First-principles data

- Nb₂CSTe (space group P3m1, trigonal), Bi on the Te site (Bi_Te), 1 out of 7: r²SCAN+D3(BJ) lattice constant a 3.332 Å, lattice constant c 9.149 Å, mean distance from the doped site to its 3 nearest neighbours 3.067 Å, change in volume per atom 0.576 %
- Ti₃SiO₈ (space group Cm, monoclinic), neutral O vacancy (V_O) (site 5 of 8), 36-site supercell: HSE calculated widest gap near the Fermi level 2.462 eV, calculated gap between filled and empty levels 1.965 eV
- Sc₄SbTeS₂ (space group P2/m, monoclinic): HSE energy of formation -1.60 eV per atom
- HfPdGe (space group P6₃mc, hexagonal), neutral Pd-on-Ge antisite defect (Pd_Ge), 36-atom cell, chemical potentials of the pure elements: PET-OMat-S (machine-learned potential) defect formation energy 0.98 eV
- Mg₂Ta₂Ir₃ (space group R3̄m, rhombohedral), neutral Ir vacancy (V_Ir) (14-fold site), 28-site supercell: r²SCAN density of states within about 0.4 eV of the Fermi level 0.425 states/eV per atom
- Ti₄C₃O (space group R3̄m, rhombohedral), (112̄0) surface, slab thickness = 7.6 Å: MS0 work function 3.36 eV
- Mo6MnTe6 (space group C2/m), neutral Te-on-Mo antisite (site 2 of 3), 26-atom cell: r²SCAN (remark: not the ground state) density of states within about 0.4 eV of the Fermi level 0.327 states/eV per atom, spin polarisation near the Fermi level 0.98 %, net spin moment of the cell 8.915 μB, largest spin moment on one atom 4.451 μB
- Ba2Pd3Ga4Sn (space group C222), Sr substituting for Ba, 1 in 6: AM05 density of states within about 0.4 eV of the Fermi level 0.490 states/eV per atom
- MgZn₂F₆ (space group P3̄1m, trigonal): GGA-PBEsol hole mass (harmonic mean over directions) 2.175 m_e, shear modulus (Hill average) 41.23 GPa, Young's modulus (Hill average) 108.6 GPa, elastic constant C11 159.7 GPa, elastic constant C12 82.10 GPa
- Sr₃Cr₂O₈ (space group C2, monoclinic), (100) surface, slab thickness = 12.9 Å: LDA density of states within about 0.2 eV of the Fermi level 0.555 states/eV per atom, spin polarisation near the Fermi level 99.50 %, largest spin moment on one atom 1.114 μB
- MnCo₂InN (space group P2/m, monoclinic), Bi on the In site (Bi_In), 1 out of 6: LDA (remark: not the ground state) density of states within about 0.4 eV of the Fermi level 1.143 states/eV per atom, spin polarisation near the Fermi level -23.96 %, net spin moment of the cell 22.34 μB, largest spin moment on one atom 2.314 μB
- Sr₈Ag (space group I4/mmm, tetragonal), (001) surface, slab thickness = 8.8 Å: r²SCAN surface energy 0.35 J/m²